r²SCAN-L run on Pd, -0.8% uniaxial strain along [111] finished: bulk resistivity × MFP, basal plane = 4.686 10⁻¹⁶ Ω m², ρλ along the c-axis = 4.254 10⁻¹⁶ Ω m², E_strained − E_unstrained = 0.321 meV per atom, uniaxial stress (tension positive) = -1.346 GPa
r²SCAN run on tetragonal ZrGa (P4/mmm, tetragonal) finished: bulk resistivity × MFP, basal plane = 8.155 10⁻¹⁶ Ω m², ρλ along the c-axis = 14.71 10⁻¹⁶ Ω m²
PBEsol run on Ta2NiAl3 (R-3m) finished: bulk resistivity × MFP, basal plane = 16.91 10⁻¹⁶ Ω m², ρλ along the c-axis = 14.09 10⁻¹⁶ Ω m², isotropic Poisson ratio (VRH) = 0.215, polycrystalline longitudinal elastic wave velocity vl = 6.045 km/s, polycrystalline transverse sound velocity = 3.641 km/s, θD from the mean sound velocity = 491.8 K
r²SCAN run on tetragonal AgLa2Y (P4mm, tetragonal), on the lattice of MgLa2Y finished: bulk resistivity × MFP, basal plane = 11.48 10⁻¹⁶ Ω m², ρλ along the c-axis = 19.17 10⁻¹⁶ Ω m²
PBEsol run on Ba3Ca (Fm-3m) finished: bulk resistivity × MFP, basal plane = 24.29 10⁻¹⁶ Ω m², ρλ along the c-axis = 24.33 10⁻¹⁶ Ω m²
PBEsol run on tetragonal CaPtP (I41md, tetragonal) finished: bulk resistivity × MFP, basal plane = 16.66 10⁻¹⁶ Ω m², ρλ along the c-axis = 25.54 10⁻¹⁶ Ω m², isotropic Poisson ratio (VRH) = 0.325, polycrystalline longitudinal elastic wave velocity vl = 4.664 km/s, polycrystalline transverse sound velocity = 2.374 km/s, θD from the mean sound velocity = 296.1 K
r²SCAN run on Na (Im-3m), -2.25% biaxial strain in the (111) plane finished: bulk resistivity × MFP, basal plane = 14.03 10⁻¹⁶ Ω m², ρλ along the c-axis = 14.08 10⁻¹⁶ Ω m², mean biaxial stress (tension positive) = -0.354 GPa
PBEsol run on trigonal Sc2S (P-3m1, trigonal), on the lattice of Sc2Se finished: bulk resistivity × MFP, basal plane = 20.30 10⁻¹⁶ Ω m², ρλ along the c-axis = 20.32 10⁻¹⁶ Ω m²
r²SCAN run on tetragonal BaYTe2 (P4/mmm, tetragonal) finished: bulk resistivity × MFP, basal plane = 23.08 10⁻¹⁶ Ω m², ρλ along the c-axis = 25.16 10⁻¹⁶ Ω m²
r²SCAN run on tetragonal YRhAu2 (I4/mmm, tetragonal) finished: bulk resistivity × MFP, basal plane = 26.48 10⁻¹⁶ Ω m², ρλ along the c-axis = 16.80 10⁻¹⁶ Ω m²
r²SCAN run on tetragonal HfZrAg (I4mm, tetragonal) finished: bulk resistivity × MFP, basal plane = 19.78 10⁻¹⁶ Ω m², ρλ along the c-axis = 19.91 10⁻¹⁶ Ω m²
PBEsol run on Mg2PtCu (I4/mmm), on the lattice of Mg2PtPd finished: bulk resistivity × MFP, basal plane = 8.980 10⁻¹⁶ Ω m², ρλ along the c-axis = 8.632 10⁻¹⁶ Ω m²